Aluminum on the silicon site (Al$_{\mathrm{Si}}$) in Pt$_{3}$Si in C2/m (substitution level 1/8) was studied in MACE-MPA-0 (machine-learned potential), where its substitution energy equals -0.7 eV.
The (0001) surface of CrIr$_{3}$ in P6$_{3}$/mmc (4.3 Å thick film) was studied in PBEsol+SOC, where its work function equals 5.1 eV.
Within PBE0-1/3, In$_{6}$Ga$_{2}$Te$_{3}$Se$_{3}$S$_{2}$ in Cm is found to have a calculated band gap of 1.8 eV.
A neutral ruthenium vacancy (V$_{\mathrm{Ru}}$) in RuRhPt$_{6}$ in P4/mmm (32-atom supercell, elemental reference states) was studied in r2SCAN+SOC (remark: doubtful: it includes the strain energy of another functional's geometry), where its defect formation energy equals 0.3 eV.
A (100)-cut slab of RuRh$_{4}$Pt$_{4}$ (about 8 Å thick, orientation given in the ordered crystal's axes, with nickel in place of the outermost platinum) was studied in hybrid DFT (HSE06), where its work function equals 4.2 eV.
Within HISS, a neutral sulfur interstitial (S$_{\mathrm{i}}$) in kaliochalcite (KH$_{3}$Cu$_{2}$S$_{2}$O$_{10}$) (36 atoms/cell) is found to have a calculated gap between filled and empty levels of 2.876 eV, a net spin moment of the cell of 4 μB and a largest spin moment on one atom of 0.824 μB.
A (11$\bar{2}$0)-cut slab of TiZnGa (around 8 Å in thickness) was studied in r2SCAN-L, where its density of states within about 0.2 eV of the Fermi level equals 0.660 states/eV per atom.
Lead on the silver site (Pb$_{\mathrm{Ag}}$) in Ag$_{3}$Te in Pm$\bar{3}$m (substitution level 1/24) was studied in hybrid DFT (HSE06), where its density of states within about 0.4 eV of the Fermi level equals 0.172 states/eV per atom.
Within hybrid DFT (HSE06), PtRhNiAl$_{3}$ in I4/mmm is found to have a volume of 13 Å³ per atom.
A neutral platinum vacancy (V$_{\mathrm{Pt}}$) (5-fold site) in Y$_{2}$MnPt$_{3}$Al$_{4}$ in P$\bar{4}$m2 (30 atoms/cell) was studied in vdW-DF2, where its density of states within about 0.4 eV of the Fermi level equals 0.663 states/eV per atom, its spin polarisation near the Fermi level equals -12.09 %, its net spin moment of the cell equals 7.414 μB and its largest spin moment on one atom equals 2.706 μB.
MgVGe in P4/nmm was studied in DFT-PBEsol, where its lowest optical phonon at the zone centre (negative if imaginary) equals 128.3 cm⁻¹.
PdNb$_{2}$Te$_{6}$ in C2/m was studied in r2SCAN+D3(BJ), where its mean spacing of the layers equals 6.732 Å.
Within MS-B86bl, a neutral lanthanum vacancy (V$_{\mathrm{La}}$) in LaRhPtAl$_{2}$ in P4/nmm (30-atom supercell, elemental reference states) (remark: doubtful: it includes the strain energy of another functional's geometry) is found to have a defect formation energy of 4.4 eV.
Zinc on the copper site (Zn$_{\mathrm{Cu}}$) in ScCu$_{4}$In in F$\bar{4}$3m (substitution level 1/16) was studied in hybrid DFT (HSE06), where its substitution energy equals 0.2 eV.
Within hybrid DFT (HSE06), Cr2Ru in Fd-3m is found to have a density of states within about 0.4 eV of the Fermi level of 0.631 states/eV per atom.
Within r2SCAN+SOC, the (10-10) surface of Mg3PtAl3Ge2 in P-62m (5.8 Å film) is found to have a calculated band gap of 0.0 eV.
Within DFT-PBEsol, sulfur on the nitrogen site (S$_{\mathrm{N}}$) in Ti$_{4}$WC$_{4}$N in R$\bar{3}$m (substitution level 1/4) is found to have a density of states within about 0.4 eV of the Fermi level of 0.346 states/eV per atom.
Molybdenum on the gold site (Mo$_{\mathrm{Au}}$) in Nb$_{3}$Au$_{2}$ in I4/mmm (substitution level 1/10) was studied in DFT-PBEsol, where its density of states within about 0.4 eV of the Fermi level equals 0.743 states/eV per atom.
Within WC, the (010) surface of double perovskite Ca$_{2}$CoTeO$_{6}$ (11.2 Å thick film) is found to have a net moment of 0.4 μB per atom.
Within DFT (r2SCAN), V substituting for W in Ba2WO5 in Pnma (1 in 4) is found to have a net spin moment of the cell of 1 μB and a largest spin moment on one atom of 0.292 μB.
Within N12, tin on the arsenic site (Sn$_{\mathrm{As}}$) (site 2 of 4) in Ga$_{3}$Al$_{4}$As$_{7}$ in Imm2 (substitution level 1/14) is found to have a calculated widest gap near the Fermi level of 0.469 eV and a calculated gap between filled and empty levels of 0.000 eV.
Ta$_{6}$SbAs$_{8}$P$_{3}$ in Cm (middle dopant pair) was studied in DFT (r2SCAN), where its lattice constant a equals 9.355 Å, its lattice constant b equals 10.27 Å, its lattice constant c equals 13.47 Å and its shortest distance between the two Sb atoms equals 3.842 Å.
The (10-10) surface of FeGa2Al6 in P-62m (18.2 Å film) was studied in WC (remark: doubtful: it includes the strain energy of another functional's geometry), where its surface energy equals 1.0 J/m².
The (10$\bar{1}$0) surface of hexagonal triberyllium dinitride (4.9 Å thick film) was studied in DFT-PBEsol, where its electron affinity equals 2.3 eV.